{"formula": "Fe₂Te₄Tm", "sg": "#164", "case": "(10-12) surface", "xc": "r²SCAN", "specific surface energy [J/m²]": 0.25}
{"formula": "Co₂InSc", "sg": "#225", "case": "double counting: fixed, bands: pbesol, kelvin: 600", "xc": "PBEsol+DMFT at 600 K with a fixed double counting, paramagnetic", "DMFT gap in the paramagnetic phase [eV]": 0.0, "mass renormalisation factor within DMFT": 1.61, "linear specific-heat coefficient γ (DMFT, per f.u.) [mJ/(mol K²)]": 3.6, "maximum persistent local moment μ_loc (one Cartesian component, paramagnetic DMFT) [μB]": 0.26, "largest unscreened (instantaneous) local moment along one axis within DMFT [μB]": 1.45}
{"formula": "KLiS", "sg": "#129", "xc": "r²SCAN+rVV10", "average volume per atom [Å³/atom]": 21.2}
{"formula": "AcMo₂O₁₂Ra₄Th", "sg": "#10", "xc": "HSE", "bulk modulus of elasticity [GPa]": 129, "shear modulus (HSE06) [GPa]": 52, "E (HSE06) [GPa]": 137}
{"formula": "CuFeLu₂O₅", "sg": "#160", "xc": "r²SCANh", "computed direct band gap [eV]": 1.87, "ρ [g/cm³]": 7.72, "energy above the convex hull of competing phases [meV atom⁻¹]": 37}
{"formula": "AlN₅Ni₂Zr₂", "sg": "#156", "xc": "r²SCAN", "formation enthalpy [eV atom⁻¹]": -0.87}
{"formula": "MgN₃YZr", "sg": "#12", "xc": "HSE", "computed band gap E_g [eV]": 1.60}
{"formula": "NbO₅Ru", "sg": "#2", "xc": "r²SCAN+rVV10", "formation enthalpy [eV atom⁻¹]": -1.96}
{"formula": "GaN₆P₃", "sg": "#33", "xc": "r²SCAN+rVV10", "formation enthalpy [eV atom⁻¹]": -0.53}
{"formula": "Be₂Co", "sg": "#191", "xc": "r²SCAN", "bulk modulus B [GPa]": 167}
{"formula": "Sb₂Se₅Si", "sg": "#164", "xc": "r²SCAN+rVV10", "magnetization M [Bohr magnetons per atom]": 0.00}
{"formula": "AgAl₂Cr", "sg": "#99", "xc": "r²SCAN", "average volume per atom [Å³/atom]": 15.4}
{"formula": "Ni₂SSe", "sg": "#187", "xc": "r²SCAN+rVV10", "average volume per atom [Å³/atom]": 14.9}
{"formula": "Al₃CoO₆", "sg": "#155", "xc": "r²SCAN", "magnetization M [Bohr magnetons per atom]": 0.00}
{"formula": "BeCO₃", "sg": "#167", "xc": "r²SCAN", "average volume per atom [Å³/atom]": 7.2}
{"formula": "CoN₄Sc₂V", "sg": "#2", "xc": "HSE", "average volume per atom [Å³/atom]": 10.3}